{"compound": "Sr2NiAuN", "space_group": "P4/mmm", "method": "DFT (PBEsol)", "bulk modulus B_0 [GPa]": 74}
{"compound": "VAgSi2", "space_group": "P4/mmm", "method": "HSE06 hybrid DFT", "density of states N(E) averaged over approximately E_F ± 0.2 eV [states/eV per atom]": 0.325}